- Ru-Pt-Al compound Ru3PtAl4 (Pmmm): DFT-PBEsol average DOS within approximately ±0.4 eV of the Fermi level 0.534 states/eV per atom
- V-Ir-Ni compound V6IrNi (Pm-3): DFT-HSE06 average DOS within approximately ±0.4 eV of the Fermi level 0.678 states/eV per atom
- La-Au-Al compound La2Au7Al3 (P2/m), lead replacing aluminum (next to 2 Al and 6 Au), 1 in 6: DFT-PBEsol substitutional energy 1.0 eV
- Mo-Pt compound MoPt3 (Pmmm): r²SCAN+SOC average DOS within approximately ±0.2 eV of the Fermi level 0.704 states/eV per atom, average v_F 5.168 10⁵ m/s